Ta(CH3)3Cl2* dissociation to Ta(CH3)3Cl* + Cl* on the (110) face of Al-terminated Al3Ta carrying 7.2 CH3 per nm², periodic surface cell of 1.4 square nanometres by optB88-vdW//rev-vdW-DF2 (remark: the same calculation in rev-vdW-DF2 missed its lab check on clean surfaces' barriers; the layer has a lower arrangement that the search missed; only an estimate, as no saddle converged) => forward barrier Ea,fwd, referenced to the adsorbed reactant 1.73 eV, transition-state energy relative to the gas-phase reactant 1.24 eV
the reaction CHNH2* → CHNH* + H* on Al-terminated NiAl(100) by RPBE//rev-vdW-DF2 => forward barrier Ea,fwd, referenced to the adsorbed reactant 0.93 eV
CoF2* dissociation to CoF* + F* on the CoSi2(110) surface exposing both Co and Si by r²SCAN+rVV10//rev-vdW-DF2 (remark: the same calculation in rev-vdW-DF2 missed its lab check) => forward barrier Ea,fwd, referenced to the adsorbed reactant 0.44 eV
transfer of one hydrogen atom from CCCHCC* to the surface, leaving CCCCC*, on I-modified CoAl(110) (Al/Co-terminated, 3.3 preadsorbed I/nm²), periodic surface cell of 0.91 square nanometres by RPBE//rev-vdW-DF2 => forward barrier Ea,fwd, referenced to the adsorbed reactant 2.29 eV, activation energy of the reverse reaction from the separately adsorbed products 1.51 eV, change in apparent activation energy relative to the clean surface, both measured from the gas phase 1.59 eV
the reaction Rh(acac)(CO)2* → Rh(CH3C(O)CHC(CH2)O)(CO)2* + H* on Rh(100), acac: acetylacetonate by RPBE//rev-vdW-DF2 => forward barrier Ea,fwd, referenced to the adsorbed reactant 0.44 eV, transition-state energy relative to the gas-phase reactant -0.88 eV
the reaction H2O2* → OOH* + H* on Ni(111) by rev-vdW-DF2 (remark: this method missed its lab check; only an estimate, as no saddle converged; a reactant or product has no intact minimum; further bonds break past the saddle) => forward barrier Ea,fwd, referenced to the adsorbed reactant 0.48 eV, transition-state energy relative to the gas-phase reactant -0.08 eV
the reaction COOH* → CO* + OH* on Ir(100) by r²SCAN+rVV10//rev-vdW-DF2 (remark: the same calculation in rev-vdW-DF2 missed its lab check) => forward barrier Ea,fwd, referenced to the adsorbed reactant 0.60 eV
SiHCl3* → SiCl3* + H* on Ni/Si-terminated NiSi(111) with 1.7 preadsorbed CH2CHCH2 per nm², periodic surface cell of 1.16 square nanometres by r²SCAN+rVV10//rev-vdW-DF2 (remark: the same calculation in rev-vdW-DF2 missed its lab check on clean surfaces' barriers) => forward barrier Ea,fwd, referenced to the adsorbed reactant 0.12 eV, change in apparent activation energy relative to the clean surface, both measured from the gas phase -0.19 eV